Q: What does r2SCAN ΔSCF on r2SCAN+rVV10 geometries give for a surface Cu atom (bonded to 9 Cu, and to O of the adsorbate; 0.1 Å above the adsorbate-free surface's top heavy atom) beside reacted SOCl2 (split into OS (on Cu) and 2 × Cl (on Cu)) on bare (111)-oriented copper surface (surface coverage 1.14 nm⁻²) (remark: other products may be lower)?
A: The binding energy of the Cu 2p3/2 photoemission line (zero at the Fermi level, calibrated using one measured line) is 932.48 eV, the Cu 2p3/2 binding energy shift relative to the substrate peak is -0.32 eV, the initial-state contribution to the substrate-referenced copper 2p3/2 binding-energy shift is -0.11 eV and the final-state term of ΔE_B(Cu 2p3/2) relative to the substrate peak is -0.21 eV.